α-cristobalite SiO2(101) with 4.9 single silanols per nm², band of the O-H stretch of weakly hydrogen-bonded OH bonded to Si (one mode per cell) at the reacting site before the step O-HfCl3* + H → O-HfCl2* + HCl (earlier: HfCl4 binds at O-H and loses Cl as HCl), 1.6 nm² cell by r²SCAN+rVV10 (remark: such values missed their lab check in r2SCAN+rVV10; rough for a hydrogen-bonded group) => anharmonic frequency (Morse estimate) 3585 cm^-1